Simulation summary

HfCuSi in Pnma, (101) surface by DFT (r2SCAN) => WF 4.58 eV
Ni2Pd4Pt3 in Cmmm, (010) surface by DFT (r2SCAN) => WF 5.02 eV